DFT results

- Zr2Ti2CrN5 in I4/mmm, (110) surface, 6.6 Å film: BLYP work function 2.20 eV
- Zr6MnSn2 in P-62m, neutral Zr vacancy (14-fold site), 27-atom cell, from the pure elements: DFT-r2SCAN defect formation energy 3.04 eV
- orthorhombic Au7Zn2Ga2 (010) surface in Imm2, no. 44, 18.5 Å thin film: DFT-HSE06 work function 4.67 eV
- CaC2-III, B dopant on a C site (5-fold site), 1 in every 16 substituted: TM (remark: doubtful: it includes the strain energy of another functional's geometry) substitution energy 2.63 eV
- Zr3Pt3ZnAl2 in Amm2, (010) surface, 12.2 Å film: DFT-r2SCAN mean distance to the nearest neighbour 2.646 Å, distance between the film's outermost nuclei 10.53 Å, shortest distance between two atoms 2.534 Å
- tetragonal Ca5PdAg4 (101) surface in P4/mmm, no. 123, 3.5 Å thin film: DFT-HSE06 (remark: doubtful: it includes the strain energy of another functional's geometry) surface energy 0.76 J/m²
- Ga3Al2P2Sb3 in Cm, (010) surface, 4.1 Å film: N12-SX calculated band gap 2.16 eV
- tetragonal Ti2FeRh5B2 in P4/mbm, no. 127, neutral B antisite on the Fe site, 40-atom supercell: DFT-PBEsol density of states within about 0.4 eV of the Fermi level 0.652 states/eV per atom, spin polarisation near the Fermi level -23.08 %, net spin moment of the cell 10.44 μB, largest spin moment on one atom 3.118 μB
- rhombohedral CoCuSn6 in R-3, no. 148: PET-OMat-S (machine-learned potential) volume 23.6 Å³ per atom
- Mg2HfZrN4 in P2/m, Ga substituting for Mg (site 1 of 2), 1 in 8: DFT-r2SCAN substitution energy 2.95 eV
- monoclinic Na3InP2 in P21/c, no. 14: DFT-PBEsol energy of formation -0.39 eV per atom
- monoclinic SnSi2Ge3 in P21, no. 4, neutral Ge monovacancy (next to 3 Si and 1 Sn), 24-atom supercell: DFT-r2SCAN density of states within about 0.4 eV of the Fermi level 0.188 states/eV per atom
- hexagonal Mg14ZrNi in P-6m2, no. 187: optB88-vdW density of states within about 0.4 eV of the Fermi level 0.496 states/eV per atom
- VAl12 in Im-3, (001) surface, 11.3 Å film: PET-OMat-S (machine-learned potential) surface energy 1.15 J/m²
- TiAuIn2 in P4/mmm, Cd substituting for In, 1 in 16: DFT-r2SCAN density of states within about 0.4 eV of the Fermi level 0.543 states/eV per atom
- orthorhombic ZrTiCoGe in Pmc21, no. 26: DFT-HSE06 density of states within about 0.4 eV of the Fermi level 0.514 states/eV per atom